Task: estimate the HSE06 ΔSCF on r²SCAN+rVV10 geometries result for a surface Si atom (bonded to 4 Si and Cl; 2.9 Å below the adsorbate-free surface's top heavy atom) beside intact adsorbed imidazole on 2×1-reconstructed Si(100) slab with both atoms of every dimer singly Cl-terminated (θ = 0.85 nm⁻²) (remark: a bond of the surface opens).
Answer: Si 2p3/2 BE (vs. E_vac of the adsorbate-free surface, one-point calibration to experiment) 105.42 eV and ΔEB(Si 2p3/2) relative to the substrate line 0.35 eV

Task: estimate the HSE06 ΔSCF result for an O atom (bonded to 1 H at 0.97 Å, 2 In at 2.13 to 2.18 Å and 1 Hf at 2.49 Å; bonded to the added H; 0.7 Å into the amorphous In2O3 from the interface) at an O vacancy with added 2 H (charge +4; 2.1 Å into the amorphous In2O3 from the interface) in a stack of amorphous HfO2 on an amorphous In2O3 substrate (remark: atoms' shifts narrowly missed their lab check; one small model of the interface; the passivant doesn't stay bonded at the defect).
Answer: O 1s core-level shift with respect to the mean binding energy in the interior of a-In2O3 without the defect 2.83 eV